Calculated properties

crystal & symmetry & case & functional & remark & net p-electron spin within the atom's projector augmented-wave sphere [electrons] \\
\hline
monoclinic HfO2 & - & hafnium-site aluminum, charge 0, spin 1/2, about C1 symmetry, nucleus: O with 1 Al at 1.85 Å and 2 Hf at 2.03 to 2.13 Å, 2.65 Å from the atom with the most spin & HSE06 & a lower, rearranged state exists & 0.030 \\
α-quartz SiO2 & P3221 & silicon-site tin complexed with an interstitial hydrogen atom, charge 0, spin 1/2, about C1 symmetry, nucleus: O with 2 Si at 1.62 Å, 2.97 Å from the atom with the most spin & HSE06 & - & 0.031 \\